Computed values

crystal, symmetry, method, result
Ga3 Ni4 Ta1, R-3m, r2SCAN, color coordinate L* 75; CIELAB a* -1; CIE 1976 b* coordinate -1; chroma C* 1
Na2LiPbBr5, Cmc21, r2SCAN+rVV10, calculated Eg^dir 3.92 eV; calculated band gap including spin-orbit coupling 3.02 eV